{"formula": "HfZr₆In", "sg": "Amm2", "xc": "r2SCAN+SOC", "remark": "doubtful: it includes the strain energy of another functional's geometry", "energy relative to the P4/mmm order [meV/atom]": 8.469}